[DFT (LDA)] tetragonal intermetallic Zr8CoNi3 (P422) (remark: doubtful: it includes the strain energy of another functional's geometry): energy of mixing from Zr2Co and Zr2Ni in the I4/mcm structure = -1.514 meV/atom